Computed values

According to AM05, RbKBaSnI6 (R3) has a volume of 50.2 Å³/atom.